Computed values

AgRhSr2C (space group P4/mmm, no. 123)
functional: r2SCAN meta-GGA
states at the Fermi level: 0.32 per eV per atom

CdSbS2Cl (space group Pnma, no. 62)
functional: r2SCAN meta-GGA
mean Bader basin volume (Cd): 16.6 Å³
mean Bader basin volume (Sb): 22.3 Å³
mean Bader basin volume (S): 26.0 Å³
mean Bader basin volume (Cl): 28.6 Å³

BeRbI3 (space group C2/m, no. 12)
functional: r²SCAN+rVV10 shifted to the HSE06 gap
onset of direct absorption at 1 per μm: 5.18 eV
theoretical onset above band gap: 0.20 eV
onset of direct absorption at 10 per μm: 5.43 eV
direct absorption at 589 nm: 0.00 per μm
efficiency of an ideal solar cell 0.5 μm thick by direct absorption: 0.0 %

TlCsGeO2Se (space group P-1, no. 2)
functional: r²SCAN+rVV10
electrons per atom (filled shells, Cs 5p): 5.9
band centre from the valence band top (filled shells, Cs 5p): -8.08 eV
electrons per atom (filled shells, Tl 6s): 1.8
band centre from the valence band top (filled shells, Tl 6s): -4.22 eV
electrons per atom (filled shells, Tl 6p): 0.8
band centre from the valence band top (filled shells, Tl 6p): -2.40 eV

CrAlNa2O4 (space group P2/m, no. 10)
functional: r²SCAN+U
volume: 10 Å³ per atom

Zr2Rh3Zn2 (space group C2/m)
functional: r2SCAN meta-GGA
mean interband ε2 from 800 to 2500 nm: 31

Fe2YBr8 (space group Cm, no. 8)
functional: r²SCAN+U+rVV10
electron density of states mass: 12 m_e
effective density of conduction states at 300 K: 1.1e+21 per cm³
distance to the next conduction band of its spin: 0.00 eV
hole mass: 24 m_e
hole density of states mass: 9.9 m_e
effective density of valence states at 300 K: 7.8e+20 per cm³

PtV3N (space group C2/m, no. 12)
functional: r2SCAN meta-GGA
theoretical band gap with spin-orbit coupling: 0.00 eV

Bi2Ca2Sr2S (space group I4/mmm, no. 139)
functional: r²SCAN+rVV10
nearest neighbours (Ca–S): 2.60 Å
nearest neighbours (Sr–S): 3.02 Å
nearest neighbours (Sr–Bi): 3.37 Å

FeCdCaF6 (space group P42nm, no. 102)
functional: r²SCAN+U
nearest neighbours (Fe–F): 2.03 Å
nearest neighbours (Cd–F): 2.19 Å
nearest neighbours (Ca–F): 2.22 Å

VNpCdO6 (space group C2/c, no. 15)
functional: r²SCAN+U
magnetic moment: 0.0 μB per atom

Nb4W5Mo (space group P4/mmm)
functional: r2SCAN meta-GGA
shear modulus: 95.8 GPa
Young's modulus: 255 GPa
Poisson ratio: 0.33
density: 13.9 g/cm³
hydrostatic bulk modulus: 255 GPa
universal anisotropy index: 0.28

CaSr2As2 (space group P-3m1, no. 164)
functional: r²SCAN+rVV10
bulk over shear modulus: 2.41
longitudinal sound speed: 4.01 km/s
transverse sound speed: 2.07 km/s
mean sound speed: 2.32 km/s
Debye temperature: 221 K
minimum lattice thermal conductivity: 0.46 W/(m K)

melilite-type MgSr2Si2O7
functional: r2SCAN meta-GGA
distance to the next valence band: 0.00 eV

W2NdRbO8 (space group C2/c, no. 15)
functional: r2SCAN meta-GGA
bulk modulus: 96 GPa

IrNiTiMg (space group F-43m, no. 216)
functional: r2SCAN meta-GGA
bulk modulus: 168 GPa

Cr2Na2O7 (space group P-1, no. 2)
functional: HSE06 hybrid DFT
theoretical least direct gap: 4.10 eV
theoretical band gap with spin-orbit coupling: 4.01 eV

Au6AlGe (space group I4/mmm)
functional: r2SCAN meta-GGA
field gradient Vzz (Al): -1.82 ×10²¹ V/m²
field gradient's asymmetry (Al): 0.00
quadrupole coupling size (Al): 6.47 MHz
highest NQR line (Al): 1.94 MHz
field gradient Vzz (Ge): -6.12 ×10²¹ V/m²
field gradient's asymmetry (Ge): 0.00

NiK3Rb3Br8 (space group R-3m, no. 166)
functional: r²SCAN+U+rVV10
formation energy: -1.7 eV per atom

Sn2PdSc (space group P4/mmm, no. 123)
functional: r2SCAN meta-GGA
formation energy: -0.5 eV per atom

CrNi4Rh (space group P-1)
functional: r2SCAN meta-GGA
largest spin moment within a sphere: 2.58 μB

Zn2Pt2Sr (space group I4/mmm, no. 139)
functional: r2SCAN meta-GGA
interband ε2 (0.5 eV): 35
interband ε2 (0.75 eV): 33
interband ε2 (1 eV): 38
interband ε2 (1.25 eV): 36
interband ε2 (1.5 eV): 24
interband ε2 (2 eV): 18

TcKCsI6 (space group P312, no. 149)
functional: r²SCAN+rVV10
hole mass (in the ab plane): 40 m_e
hole mass (along c): 17 m_e

LaNi2SnGe (space group P4/nmm)
functional: r2SCAN meta-GGA
electrons per atom (filled shells, Ge 4p): 3.1
band centre from the Fermi level (filled shells, Ge 4p): -3.04 eV